{"compound": "Ge(001) surface with a 2×1 surface unit cell and Cl termination", "system": "neutral Te atom on Ge's site, lateral cell area of 1.28 nm²", "method": "r²SCAN+rVV10", "mean Te–host bond length in the ninth atomic layer [Å]": 2.73, "mean nearest-neighbour Te–host distance in the top atomic layer at a site bared of its Cl [Å]": 2.71}
{"compound": "HfZrO4", "space_group": "Pc", "system": "C on O's site next to Ta on Hf's site, polar orthorhombic phase, Hf and Zr in alternate (001) planes, charge -3, at a 4-fold site of O, C1 symmetry", "method": "RPBE at r²SCAN's lattice", "C–Ta bond length at the defect [Å]": 1.989}
{"compound": "wolfram (W)", "space_group": "Pm-3n, no. 223", "system": "Ni diffusion by exchange with a vacancy, substituting for W, as a complex with a vacant W site", "method": "PBEsol on r²SCAN geometries", "remark": "the same calculation in r2SCAN missed its lab check on differences between solutes", "Q with thermal equilibrium vacancies [eV]": 6.51, "activation energy of diffusion at a fixed vacancy concentration [eV]": 2.76}
{"compound": "alpha-aluminum(III) oxide", "system": "nearest-neighbor Ge_Al–C_O pair, charge +1, spin 1, about C1 symmetry, nucleus: O with 4 Al at 1.86 to 2.00 Å, 2.68 Å from the atom with the most spin", "method": "DD-PBE0 on HSE06 geometries", "isotropic part of the ¹⁷O hyperfine tensor [MHz]": -12.4, "¹⁷O anisotropic hfi parameter (A∥ − a)/2 [MHz]": -3.69, "¹⁷O quadrupole coupling constant [MHz]": 2.20, "spin density integrated over the atom's Voronoi cell [electrons]": 0.043}
{"compound": "MgSiO3 in non-crystalline form", "system": "reaction Si-O + HCl → Si-Cl + H-O of one molecule with one Si-O bond, for cleavage of an individual 1.57 Å Si–O bond chosen for a low-lying transition state, target Si bearing 4 O, departing O shared by 1 Si and 1 Mg, bridging angle 117°", "method": "PBE0-D3(BJ) on r²SCAN+rVV10 geometries", "remark": "a learned potential made the glass; the molecule splits at another bond first; the attacked bond doesn't fully break", "computed supercell band gap at Γ in the product state [eV]": 6.34}
{"compound": "oxygen vacancy (V_O) in the vicinity of the HfO2/GaAs(110) interface", "system": "4.2 Å inside the amorphous HfO2 layer from interface 1, the top (110) GaAs face, 4 Hf neighbours bonded", "method": "HSE06 hybrid DFT", "remark": "one site in one model; this method missed its lab check", "a_iso (177Hf, atom with the most spin, q = -1) [MHz]": 199.1}
{"compound": "clean Mo(110) surface", "system": "gain peak (mostly the umbrella of CH3 bonded to C) in the infrared difference spectrum (after less before, reacting groups only, field normal to the surface, 20 cm-1 line width) of the step SiH3(NiPr2) → SiH3* + NiPr2*, A_cell = 1.1 nm²", "method": "r²SCAN+rVV10", "remark": "such values missed their lab check in r2SCAN+rVV10; the product may have lower forms", "harmonic vibrational frequency [1/cm]": 1392}
{"compound": "initially bare amorphous InGaZnO4, then modified (added HCl: 6.0 per nm²)", "system": "recoil ejection of GaCl from the surface, kick along the outward normal to the group GaCl as a whole with ligands that it shared with its neighbours, which has 4 Ga-O and 1 Cl-Zn bonds to the surface and whose Ga lies 3.52 Å below the highest atom, 1.16 nm² cell at 0 K, one trajectory after a recoil of 14.28 eV, the departing fragment being the kicked atoms with any ligands that hung on them, less any that have broken away", "method": "r²SCAN molecular dynamics", "remark": "may be off, as the trajectory didn't conserve energy well; a learned potential made the glass", "normal-component kinetic energy of the leaving fragment at 106.3 fs [eV]": 2.26, "normal-component kinetic energy of the leaving fragment at 133.3 fs [eV]": 1.49, "normal-component kinetic energy of the leaving fragment at 167.8 fs [eV]": 1.19, "normal-component kinetic energy of the leaving fragment at 202.3 fs [eV]": 0.86, "normal-component kinetic energy of the leaving fragment at 248.8 fs [eV]": 0.24}
{"compound": "SiO2 on biaxially strained Si0.75Ge0.25(001) (in-plane lattice constant of Si)", "system": "Si dangling bond (backed by two Si and one Ge, a centre of the Pb family) with Al in place of the Si near the interface, distance from interface 1 into the Si0.75Ge0.25: 0.9 Å", "method": "r2SCAN meta-GGA", "remark": "one site in one model; shallow levels aren't counted", "defect charge q stable over the whole Si0.75Ge0.25 bandgap [e]": 0.00}
{"compound": "LiNbO3-type lithium metatantalate", "system": "Zr_Ta", "method": "DD-RSH-CAM", "displacement of Zr from the lattice site in charge state +3 [Å]": 0.17}
{"compound": "copper (Cu)", "space_group": "Fm-3m, no. 225", "system": "Co-Ti complex formed by replacing two Cu atoms with one Co and one Ti, 4.39 Å pair in a 108-site cell, parent sites 4.37 Å apart, 2 host atoms common to both first shells", "method": "r2SCAN meta-GGA", "excess relaxation volume of the pair over the two separated defects combined [Å^3]": -0.2, "largest displacement among the host lattice atoms [Å]": 0.04, "net Bader charge of cobalt [e]": 0.19, "d_min(Co-Cu) [Å]": 2.52, "off-centre shift of cobalt relative to its lattice site [Å]": 0.01, "net Bader charge of titanium [e]": 1.39}
{"compound": "an antiparallel bilayer of WGe2N4 in AbBcBbA CbBaBbC stacking", "system": "sites lettered from the bottom, anions in capitals", "method": "r²SCAN+rVV10", "remark": "not checked against measurements", "E_VBM − E_vac (top-side vacuum, k at 0.06 of Γ→K) [eV]": -5.280, "contribution of layer 1 from the bottom to the valence band maximum [%]": 50, "contribution of layer 2 from the bottom to the valence band maximum [%]": 50, "conduction band minimum at K relative to the top vacuum level [eV]": -3.948, "CBM weight on layer 1 from the bottom [%]": 50, "CBM weight on layer 2 from the bottom [%]": 50}